First-principles data

GaN (P63mc) with Hf on 6.25% of the Ga sites (2.7×10²¹ cm⁻³), periodic array of neutral dopants, at the undoped r2SCAN lattice, no spin-orbit coupling by LAK on r²SCAN geometries (remark: the same calculation in HSE06 missed its lab check) => Burstein–Moss shift of the undoped host at the same electron concentration in the rigid-band approximation 2.174 eV, optical effective mass for the same electron doping modeled by a rigid Fermi-level shift in the undoped host 0.626 mₑ, ħω_p (unscreened, undoped host in the RBA, equal electron density) 2.46 eV
GaAlAs<sub>2</sub>:Si (P-4m2, 6.25% of As sites, [Si] = 1.4×10²¹ cm⁻³), neutral dopants arranged periodically in an ordered alloy, fixed undoped r2SCAN cell, without spin-orbit interaction by HSE06 on r²SCAN geometries (remark: this method missed its lab check) => upward shift of the absorption onset energy 0.274 eV, m*<sub>opt</sub> (holes) 0.480 mₑ, ħω_p 1.98 eV